linear response in PBEsol run on Ti3AlC2 [P6_3/mmc, #194] finished: electron-phonon coupling λ = 0.19
r²SCAN+rVV10 run on K2PdSe2 [Immm, #71] finished: density = 4.30 g/cm³, energy above competing phases = -63 meV/atom, cohesive energy = 3.39 eV/atom
DFT (r2SCAN) run on BaTeO3 [R3m, #160] finished: net moment = 0.00 μB per atom
DFT (r2SCAN) run on Rb2NaZn3P3 [P-62m, #189] (remark: without LO-TO splitting) finished: top optical phonon = 377 cm⁻¹
r²SCAN+rVV10 run on chalcopyrite AgFeSe2 [I-42d] finished: net moment = 0.00 μB per atom
r²SCAN+rVV10 run on YCCl [C2/m] finished: width of the clear window above the lowest plasmon = 0.66 eV, width of the hyperbolic range of photon energy = 0.93 eV, chroma C* = 5, lightness L* = 53, redness a* = -3, yellowness b* = -4
a calculation of the electrons' pair interaction (RPA screening on LDA's bands) run on UZr2C3 [Immm, #71] finished: screened Coulomb repulsion μ = 0.33
r²SCAN+rVV10 run on ScInPb2 [P4/mmm, #123] finished: net moment = 0.00 μB per atom